{"compound": "4H-SiC", "system": "vanadium substitutional on C, 4H polytype, quasi-cubic (k) C site, neutral, 3 unpaired electrons, V relaxed off the site, like an interstitial beside a vacancy", "method": "HSE06", "remark": "from a small supercell, whose images affect the defect strongly", "minimum principal value of the onsite force-constant tensor Φii of the vanadium atom [eV/Å²]": 16.7, "intermediate principal on-site spring constant k_mid of vanadium [eV/Å²]": 30.9, "on-site IFC of V (stiffest axis) [eV/Å²]": 30.9}
{"compound": "w-AlN", "system": "vanadium substitutional on Al, neutral, 2 unpaired electrons", "method": "r2SCAN", "minimum principal value of the onsite force-constant tensor Φii of the vanadium atom [eV/Å²]": 14.8, "intermediate principal on-site spring constant k_mid of vanadium [eV/Å²]": 22.2, "on-site IFC of V (stiffest axis) [eV/Å²]": 22.2}
{"compound": "beta-Si₃N₄", "space_group": "P6₃/m, no. 176", "system": "vanadium substitutional on Si, charge -1, 2 unpaired electrons", "method": "PBEsol", "remark": "its small supercell probably lowers the symmetry", "minimum principal value of the onsite force-constant tensor Φii of the vanadium atom [eV/Å²]": 15.5, "intermediate principal on-site spring constant k_mid of vanadium [eV/Å²]": 27.0, "on-site IFC of V (stiffest axis) [eV/Å²]": 29.1}
{"compound": "ZnInGaO4", "space_group": "R3m", "system": "V on Ga's site, ordered model, charge +2", "method": "HSE06", "remark": "its small supercell probably lowers the symmetry", "minimum principal value of the onsite force-constant tensor Φii of the vanadium atom [eV/Å²]": 21.1, "intermediate principal on-site spring constant k_mid of vanadium [eV/Å²]": 43.7, "on-site IFC of V (stiffest axis) [eV/Å²]": 43.7}